Calculated properties

* trigonal InGa5PSb5 (space group P3m1), neutral In-on-Ga antisite defect (In_Ga) (site 3 of 5), vs. pure elements, 36 atoms/cell: SevenNet-l3i5+D3(BJ) (machine-learned potential) formation energy 0.25 eV
* trigonal RuRhCoAl3 (space group P3m1): r²SCAN lattice constant a 4.145 Å, lattice constant c 5.084 Å, density 7.548 g/cm³, mean distance to the nearest neighbour 2.506 Å, shortest distance between two atoms 2.493 Å
* Cs2KNiF6 (space group Fm-3m): WC density of states within about 0.2 eV of the Fermi level 0.536 states/eV per atom, spin polarisation near the Fermi level 99.91 %, largest spin moment on one atom 0.811 μB
* RuIrCo3 (space group Imm2): PBEsol density of states within about 0.2 eV of the Fermi level 1.377 states/eV per atom, spin polarisation near the Fermi level 7.36 %, shear modulus (Hill average) 171.9 GPa, Young's modulus (Hill average) 430.4 GPa, largest spin moment on one atom 0.799 μB, Poisson's ratio (Hill average) 0.252
* orthorhombic CdZn2STe2 (space group Imm2), Cl substituting for S (Cl_S), 1-in-5 replacement: mBEEF (remark: doubtful: it includes the strain energy of another functional's geometry) substitution energy 0.81 eV
* Pd7Au2 (space group C2/m): EAM (force field) shear modulus (Hill average) 41.57 GPa, Young's modulus (Hill average) 115.9 GPa, highest zone-centre vibration of the computed cell 181.1 cm⁻¹, Poisson's ratio (Hill average) 0.395, longitudinal speed of sound in a polycrystal 4.157 km/s, transverse speed of sound in a polycrystal 1.735 km/s
* trigonal W2RuIr4Cu (space group P3m1), (11-20) slab, film thickness 5.5 Å: r²SCAN density of states within about 0.2 eV of the Fermi level 1.010 states/eV per atom
* orthorhombic YbCu4Al8 (space group Immm): SCAN+rVV10 density of states within about 0.4 eV of the Fermi level 0.223 states/eV per atom
* Nb2MnPd (space group P4/mmm), (110) surface, 8.1 Å film: PBEsol surface energy 2.33 J/m²
* tetragonal CoAu5 (space group P4/mmm): EAM (force field) elastic constant C44 49.24 GPa, Poisson's ratio (Hill average) 0.408, longitudinal speed of sound in a polycrystal 3.463 km/s, transverse speed of sound in a polycrystal 1.367 km/s, elastic Debye temperature 183.0 K
* trigonal Na6OTe2 (space group P-3m1), (10-10) slab, film thickness 5.9 Å: HSE06 calculated smallest direct gap 1.567 eV
* monoclinic Sr2Sc2Ag2TeSe5 (space group Cm): r2SCAN+rVV10 mean electron effective mass 0.82 electron masses
* tetragonal Fe4Al3Ge (space group P4/mmm): r²SCAN (remark: doubtful: the cells may be in different spin or electronic states, so their differences needn't come from the stated change) density of states within about 0.4 eV of the Fermi level 0.888 states/eV per atom, spin polarisation near the Fermi level -49.80 %, largest spin moment on one atom 1.012 μB
* BaRh2In5, (010)-cut slab, roughly 8 angstroms thick, using the ordered phase's crystallographic axes, outermost indium atoms replaced by gallium: MS-PBEl density of states within about 0.2 eV of the Fermi level 0.514 states/eV per atom
* CsCl-type VRu, In substituting for vanadium (In_V), x_In = 12.5%: TASK density of states within about 0.4 eV of the Fermi level 0.829 states/eV per atom, spin polarisation near the Fermi level 74.11 %, net spin moment of the cell 6.607 μB, largest spin moment on one atom 1.624 μB
* monoclinic Ta8NiB6 (space group C2/m), pair in the far arrangement: HSE06 density of states within about 0.4 eV of the Fermi level 0.314 states/eV per atom